Simulation summary

compound; case; method; result
C at an interstitial site in the Σ3(111)[11̄0] symmetric tilt grain boundary of bcc Mo; C at one atom per 0.17 nm² of GB, loading along the GB normal at 0 K, no Poisson relaxation, 30-site bicrystal cell, narrowest dimension 4.5 Å, GB separation 14 Å, strain from clean bicrystal length L0, σ > 0 in tension; PBEsol; normal stress (at 18% strain) 37.3 GPa
substitutional Sb at the Σ5(210)[001] symmetric tilt grain boundary in fcc Cu; Sb at one atom per 0.14 nm² of GB, loading along the GB normal at 0 K, no Poisson relaxation, 30-site bicrystal cell, narrowest dimension 3.6 Å, GB separation 12 Å, strain from clean bicrystal length L0, σ > 0 in tension; PBEsol; "normal stress (at 0% strain) -11.4 GPa; normal stress (at 3% strain) -4.0 GPa; normal stress (at 6% strain) 2.1 GPa; normal stress (at 9% strain) 6.8 GPa; normal stress (at 12% strain) 10.0 GPa; normal stress (at 15% strain) 12.4 GPa"
the Σ7 (321)[-111] symmetric tilt grain boundary in fcc Al; pulled along its normal at 0 K with the lateral lattice held, 52-site bicrystal 4.9 Å across at its narrowest with boundaries 14 Å apart, 450 eV cutoff, strain counted from the clean bicrystal's length, tension positive; RPBE; "normal stress (at 0% strain) 0.4 GPa; normal stress (at 3% strain) 3.0 GPa; normal stress (at 6% strain) 4.8 GPa; normal stress (at 9% strain) 6.2 GPa; normal stress (at 12% strain) 7.1 GPa; normal stress (at 15% strain) 7.9 GPa"
interstitial P at the Σ7 (321)[-111] symmetric tilt grain boundary in bcc W; P at one atom per 0.38 nm² of GB, loading along the GB normal at 0 K, no Poisson relaxation, 60-site bicrystal cell, narrowest dimension 5.5 Å, GB separation 13 Å, strain from clean bicrystal length L0, σ > 0 in tension; r²SCAN; "normal stress (at 0% strain) -10.4 GPa; normal stress (at 3% strain) 3.2 GPa; normal stress (at 6% strain) 14.5 GPa; normal stress (at 9% strain) 23.5 GPa; normal stress (at 12% strain) 29.3 GPa; normal stress (at 13.5% strain) 30.5 GPa"